At the PBEsol level, Si at the Σ9 (114)[1-10] symmetric tilt grain boundary in fcc Rh (one solute atom per 1.23 nm²) (remark: the same calculation in r2SCAN missed its lab check) shows a segregation energy at the preferred site with respect to the substitutional position in bulk Rh (negative = exothermic) of -0.42 eV.